DFT results

Cu substituting for Ta in double perovskite Sr2AlTaO6 (space group Fm-3m) (25% Cu) was studied in HSE06, where its calculated widest band gap in the vicinity of the Fermi level equals 3.968 eV.
Within MACE-MPA-0 (machine-learned potential), a zinc-on-manganese substitution (ZnMn) in MnGe2 (space group I4/mcm) (sublattice concentration 1/8) is found to have a substitutional energy of 0.6 eV.
Within HSE06, triclinic CuWO4 (space group P-1) (remark: not the ground state) is found to have a calculated energy band gap of 2.9 eV. Experiment gives CuWO4 (P-1) a band gap of 2.3 eV.
The (100) facet of CaAg2SiSe4 (space group I222) (7.0 Å thick layer) was studied in GGA-PBEsol (remark: doubtful: the cells may differ in a second way, such as a distortion that only some of them made, so their differences needn't come from the stated change), where its surface energy σ equals 0.2 J/m2.
The (010) facet of Ba2SiO4 (space group P2_1/m) (5.7 Å thick layer) was studied in HSE06, where its average nearest-neighbor distance equals 1.891 angstrom, its film thickness measured between the outermost atomic centers equals 4.252 angstrom and its shortest interatomic contact equals 1.622 angstrom.
The (101) facet of Ti5In4Al (space group P4/mmm) (5.8 Å thick layer) was studied in HSE06, where its calculated energy band gap equals 0.0 eV.
Within GGA-PBEsol, Rh substituting for Si in beta-Si3N4 (space group P63/m) (1 in 18) is found to have a net spin magnetization integrated over the cell of 1 Bohr magnetons and a max. atomic spin moment m_s of 0.395 Bohr magnetons.
The (110) surface of ZrIrCoZn (space group F-43m) (8.7 Å film) was studied in HSE06, where its calculated energy band gap equals 0.0 eV.
The (001) facet of RhPt2Pd8 (space group C2/m) (17.7 Å thick layer) was studied in r²SCAN, where its E_vac − E_F equals 4.9 eV.
Within HSE06, the (110) facet of ScTe (space group P4/nmm) (14.1 Å thick layer) (remark: doubtful: it includes the strain energy of another functional's geometry) is found to have a surface energy σ of 0.4 J/m2.
Within GGA-PBEsol, BaSrTiSnO6 (space group F-43m) is found to have a volume of 13 Å³ per atom.
The (110) surface of PtGaGe (space group F-43m) (4.2 Å film) was studied in r²SCAN, where its E_vac − E_F equals 4.7 eV.